DFT results

an O vacancy with added S near the interface of amorphous Al2O3 on amorphous InGa3Zn2O8, 0.3 Å into the amorphous InGa3Zn2O8 from interface 1 by HSE (remark: one site in one model; includes a wider rearrangement of the stack; not checked against measurements) => detachment energy of sulfur as a free atom, with the charge state staying at +1 2.43 eV
missing O atom with S added, near the boundary of amorphous HfO$_{2}$ on amorphous InGaZn$_{4}$O$_{7}$, within non-crystalline HfO$_{2}$, 0.2 Å from interface no. 1 by HSE (remark: one site in one model; includes a wider rearrangement of the stack; not checked against measurements) => detachment energy of sulfur as a free atom, with the charge state staying at +1 3.15 eV